InGa₃Se₄, sheet / PBE+D3(BJ) (remark: doubtful) / ionization energy: 5.9 eV
HfZrSe₄ in C2/m, sheet, 1L nanosheet / DFT-LDA / ionization energy: 5.6 eV